According to optB88-vdW//r2SCAN+rVV10, Mo(CO)6 adsorbed on a full inhibitor layer of 2,2,6,6-tetramethyl-3,5-heptanedione (enol) (bound by Hthd + OH* → C11H19O2* + H2O; 1.4 per nm²), less one molecule per cell, on a-SiO2 (4.1 OH/nm²) (lateral cell area: 1.45 nm²) (remark: not checked against measurements; one patch of a glass that a learned potential made; the slab has a lower form) has a molecular adsorption energy, E(surface + molecule) − E(surface) − E(molecule) of -1.05 eV.